Calculated properties

## ScPd$_2$Zn$_2$ (No. 164)
HSE06 results
mean atomic volume: 17.7 A^3/atom

## KInS (No. 63)
r²SCAN+SOC results
remark: doubtful: it includes the strain energy of another functional's geometry
ΔE$_f$: -0.97 eV atom⁻¹